Formula & Symmetry & Case & Functional & Formation energy [eV] \\
\hline
Ga2NAs & P-4m2 & neutral Ga-on-As antisite, 32-atom cell, from the pure elements & PBEsol & 1.06 \\